compound	symmetry	case	theory	remark	result
Bi₂SbSe₃	P3̄m1, trigonal	-	BEEF-vdW	-	computed energy gap between occupied and unoccupied states 0.000 eV
Na5MoNO4	Cmcm	S substituting for N, 1 in 4	LDA	doubtful: it includes the strain energy of another functional's geometry	substitution energy E_sub 0.28 eV
CeAgPb	P63mc	-	r2SCAN	-	maximum atom-resolved spin moment 1.004 Bohr magnetons
ZnIn₂Se₃S	Cm, monoclinic	-	PET-OMat-S (machine-learned potential)	-	G_Hill 19.37 GPa; E_Hill 49.24 GPa; largest normal-mode wavenumber at the simulation cell's Brillouin-zone center 283.2 cm^-1; E_mix (ref. ZnIn₂Se₄ and ZnIn₂S₄, both P4̄2m) 1.796 meV/atom; ν (Hill average) 0.271; v_L (polycrystal) 3.560 km/s
(100) NbW₄ surface	C2/m, monoclinic	film thickness 13.0 Å	HSE06	-	computed E_gap 0.00 eV
alpha-arsenic tritelluride	C2/m, monoclinic	Re_Te defect (site 1 of 3), 1 in every 18 substituted	r2SCAN+rVV10	-	⟨d⟩ from the doped site to its 3 NNs 2.401 Å; change in cell volume per atom -4.768 %
Mg₅Rh₄Pd	P4/mmm, tetragonal	-	PBEsol	without LO-TO splitting	top zone-centre optical mode 335 cm^-1
BaCaAs2	P-62m	-	r2SCAN	doubtful: the gap is so narrow that the bands may be inverted	CBM effective mass 0.27 m_0
Ag₅InSn	P4/mmm, tetragonal	neutral v_In defect, 28 atoms per supercell, pure elements as reference	LDA	doubtful: it includes the strain energy of another functional's geometry	defect formation energy 1.90 eV
InGa2YSc2N6	Amm2	-	PBEsol	-	average volume per atom 13.4 A^3/atom
HfTi₂Te₆	P3̄1m, trigonal	sheet, 2 ML	SCAN+rVV10	-	mean density of states in a window of roughly ±0.2 eV centred on E_F 0.389 states/eV per atom
CaVB₄	P6/mmm, hexagonal	neutral Va_B defect, supercell of 24 atoms	SOGGA	-	mean density of states in a window of roughly ±0.4 eV centred on E_F 0.366 states/eV per atom
PdAu₄In	C2/m, monoclinic	neutral v_In defect, supercell of 36 atoms	HSE06	-	mean density of states in a window of roughly ±0.4 eV centred on E_F 0.259 states/eV per atom
Ca₂AsI	P3m1, trigonal	Sn_As defect, with 25% tin	r2SCAN	-	M_tot per cell 0.999 Bohr magnetons; maximum atom-resolved spin moment 0.284 Bohr magnetons
Y₂Pt₈P	Cm, monoclinic	neutral v_Pt defect (site 4 of 5), supercell of 33 atoms	r2SCAN	-	mean density of states in a window of roughly ±0.4 eV centred on E_F 0.441 states/eV per atom
In9SnBi2	P4/mmm	neutral In vacancy (site 2 of 4), 24-atom cell, from the pure elements	PBEsol	doubtful	defect formation energy 0.34 eV